Computed values

At the r2SCAN+rVV10 level, rhombohedral Tl3TiSb3S8 (R-3m) shows a computed least direct gap of 0.70 eV and a computed band gap with spin-orbit coupling of 0.28 eV. According to GW (G0W0@r2SCAN), monoclinic Sr2CoMoO6 (C2/m) has a computed least direct gap of 1.44 eV, a computed band gap with spin-orbit coupling of 1.23 eV, a quasiparticle weight at valence top of 0.60 and a quasiparticle weight at conduction bottom of 0.67. At the r2SCAN+rVV10 level, rhombohedral InIrSe3 (R-3) shows a computed least direct gap of 0.81 eV and a computed band gap with spin-orbit coupling of 0.33 eV. According to HSE06 hybrid DFT, orthorhombic TlAlTiO4 (Imm2) has a computed least direct gap of 4.59 eV, a computed band gap with spin-orbit coupling of 4.37 eV and a computed least direct gap with spin-orbit coupling of 4.41 eV.